First-principles data

Q: What does rev-vdW-DF2 give for an ordered monolayer of the carboxylic acid C19H38O2 (R-COOH → RCOO* + ½ H2, R = octadecyl) on (0001) face of bare cobalt (3.81 molecules/nm², 1 per cell) (remark: not checked against measurements; uncertain by about 0.2 μB)?
A: The change in the ferromagnetic slab's spin moment on coating is -0.1 μB per molecule.